Computed values

Ti(OiPr)4 adsorbed on Si0.5Ge0.5(100), with OH on each dimer's Si and H on its Ge, on alternate sides of the row, coverage 0.41 per nm², intact
functional: HSE06-D3//r²SCAN+rVV10
remark: not checked against measurements; one random arrangement of the alloy
adsorption energy E_ads (negative = exothermic): -1.36 eV

AlH(CH3)2 on Al/Co-terminated CoAl(110) in the presence of preadsorbed PF3 (3.3 × 10¹⁴ cm⁻²), simulation cell of 0.91 nm² in the surface plane
functional: optB88-vdW//rev-vdW-DF2
remark: the same calculation in rev-vdW-DF2 missed its lab check on clean surfaces; a pose with a barely broken bond is lower; an adsorbed state may be short-lived; only a state on top of the layer, and a chemisorbed one may have been missed; it may split as it lands
E_ads (negative if bound): -0.53 eV

H2O on Ru(0001) with 3.1 Me-amd nm⁻² preadsorbed, 1.59 nm² cell, Me-amd: N,N'-dimethylacetamidinate
functional: optB88-vdW//rev-vdW-DF2
remark: the same calculation in rev-vdW-DF2 missed its lab check on clean surfaces
E_ads (negative if bound): -0.50 eV

O3(ads) on O-precovered Rh(211) with an O areal density of 7.5 × 10^14 cm⁻², simulation cell of 1.07 nm² in the surface plane
functional: rev-vdW-DF2
remark: this method missed its lab check on clean surfaces; a stray imaginary mode, so a lower structure may lie near; an adsorbed state may be short-lived; it may split as it lands
E_ads (negative if bound): -2.01 eV
ΔE_ads relative to the clean surface (positive = weaker adsorption): 1.04 eV

clean C54-TiSi2(001) with adsorbed H2Se, molecular adsorption, coverage 0.64 nm⁻²
functional: rev-vdW-DF2
remark: not checked against measurements; the thin slab distorts; the surface is metastable, as it has a lower form; at best metastable, as a reacted form is lower in r2SCAN+rVV10
adsorption energy E_ads (negative = exothermic): -0.91 eV

Ir(acac)(CO)2 adsorbed on Ir(111) precovered with 23.0 B per nm², 1.61 nm² cell, acac: acetylacetonate
functional: optB88-vdW//rev-vdW-DF2
remark: the same calculation in rev-vdW-DF2 missed its lab check on clean surfaces; the layer has a lower arrangement that the search missed; the search may have missed a lower arrangement of the layer
E_ads (negative if bound): -2.55 eV

SiH4 adsorbate on a tetragonal WSi2(112) slab with Si termination and a pre-existing F adlayer of 16.9 atoms nm⁻², simulation cell of 1.24 nm² in the surface plane
functional: optB88-vdW//rev-vdW-DF2
remark: the same calculation in rev-vdW-DF2 missed its lab check on clean surfaces; the surface itself rearranges; the layer has a lower arrangement that the search missed; may include a further rebuilding of the surface
E_ads (negative if bound): -0.30 eV
ΔE_ads relative to the clean surface (positive = weaker adsorption): -0.02 eV

Co(CH2CHCH2)(CO)3 adsorbed on Si-terminated CoSi2(111) precovered with 5.4 CH3 per nm², 1.49 nm² cell
functional: optB88-vdW//rev-vdW-DF2
remark: the same calculation in rev-vdW-DF2 missed its lab check on clean surfaces; the surface itself rearranges
E_ads (negative if bound): -1.84 eV

CH3OH(ads) on N(CH3)2-precovered Mo(321) with a N(CH3)2 areal density of 3.6 × 10^14 cm⁻², simulation cell of 1.11 nm² in the surface plane
functional: r²SCAN+rVV10//rev-vdW-DF2
remark: the same calculation in rev-vdW-DF2 missed its lab check on clean surfaces
E_ads (negative if bound): -0.50 eV
ΔE_ads relative to the clean surface (positive = weaker adsorption): 0.69 eV

N2O on the Ti-ended clean TiN(111) slab, molecular adsorption, coverage 1.08 nm⁻²
functional: rev-vdW-DF2
remark: the same calculation in r2SCAN+rVV10 missed its lab check; may include a change of the slab's magnetic state; at best metastable, as a reacted form is lower in r2SCAN+rVV10
adsorption energy E_ads (negative = exothermic): -4.07 eV

atomic Cl adsorbed on Al/Rh-terminated RhAl(110) precovered with 7.9 CH per nm², 1.01 nm² cell
functional: r²SCAN+rVV10//rev-vdW-DF2
remark: the same calculation in rev-vdW-DF2 missed its lab check on clean surfaces; the surface itself rearranges; the search may have missed a lower arrangement of the layer
E_ads (negative if bound): -3.65 eV
ΔE_ads relative to the clean surface (positive = weaker adsorption): 0.04 eV

hexafluorobutadiene adsorbed on 4H-SiC(0001), with one H on each top Si atom, molecular adsorption, coverage 1.02 nm⁻²
functional: rev-vdW-DF2//r²SCAN+rVV10
remark: not checked against measurements
adsorption energy E_ads (negative = exothermic): -0.27 eV